{"formula": "FePdB2", "sg": "Amm2", "xc": "PW91", "calculated bandgap energy [eV]": 0.00}